Calculated properties

[DFT (PBEsol)] AgTlTe [Pnma]: lowest optical phonon at the zone centre (negative if imaginary) = 24.43 cm⁻¹
[r2SCAN+rVV10] trigonal F6GaHgSn [P3, No. 143] (remark: without LO-TO splitting): highest zone-center phonon frequency = 536 cm⁻¹
[MACE-MPA-0 (machine-learned potential)] tetragonal Ag2EuGaGe [I4mm, No. 107]: bulk modulus = 58 GPa
[HSE06+D3(BJ)] orthorhombic F6NO2V [Cmmm, No. 65], under an applied pressure of 3 GPa (remark: without LO-TO splitting): highest zone-center phonon frequency = 2536 cm⁻¹
[r2SCAN+rVV10] tetragonal MoNNb [P4/nmm, No. 129], ε_biax = +2% in the (001) plane, all other strains zero: calculated band gap = 0.00 eV
[HSEsol+SOC] hexagonal AlTa2 [P63/mmc, No. 194]: lowest optical phonon at the zone centre (negative if imaginary) = 42.10 cm⁻¹
[mTASK] galena (PbS) [Fm-3m], +1% biaxial strain in the (111) plane: calculated band gap = 1.33 eV [measured: unstrained PbS (Fm-3m): band gap = 0.41 eV (direct)]
[DFT (LDA)] rhombohedral Hf2Se6Sn [R-3, No. 148]: density of states within about 0.2 eV of the Fermi level = 0.217 states/eV per atom
[DFT (r2SCAN)] RbTlTe [R3m]: mean electron effective mass = 0.41 electron masses
[LDA+SOC] Co2Pt2IrAl [P4mm], on the lattice of Co2Pt2NiAl: density of states within about 0.2 eV of the Fermi level = 1.101 states/eV per atom, largest spin moment on one atom = 1.683 μB, largest orbital moment on one atom, in size = 0.075 μB
[HSE06+D3(BJ)] Ti3S3Se2Te [R3], +3.6% uniaxial strain along [0001], other dimensions held: density of states within about 0.2 eV of the Fermi level = 0.155 states/eV per atom, energy relative to the unstrained cell = 4.228 meV/atom, uniaxial stress, positive in tension = 1.722 GPa
[AM05] tetragonal AuCu4 [I4/m, No. 87]: formation energy = -0.03 eV per atom
[SevenNet-l3i5 (machine-learned potential)] CuNiO2 [C2/m]: volume = 10.0 Å³ per atom
[MVS] trigonal AlGa5N2Sb4 [P3m1, No. 156]: density of states within about 0.4 eV of the Fermi level = 0.100 states/eV per atom
[PBE0] hexagonal BiCa2Li2Sb [P-6m2, No. 187]: calculated band gap = 1.49 eV
[DFT (r2SCAN)] tetragonal AuCoP [P4/nmm, No. 129], in the unit cell of RhCoP: density of states within about 0.2 eV of the Fermi level = 0.723 states/eV per atom